According to r2SCAN+rVV10, the reaction O-H* + Mo(cht)(CO)3 → O-Mo(CO)3(cht·H)* (Mo(cht)(CO)3 = tricarbonyl(cycloheptatriene)molybdenum) on amorphous SiO2 with 4.1×10¹⁴ OH/cm² (slab cell with a surface area of 1.45 nm²) (remark: one patch of a glass that a learned potential made; the slab has a lower form) has a Bader charge of the reacting O atom at the transition state of -1.49 e, a Bader charge of the reacting H atom at the transition state of 0.34 e, a Bader charge of the reacting Mo atom at the transition state of 1.40 e and a Bader charge of the reacting C atom at the transition state of -0.23 e.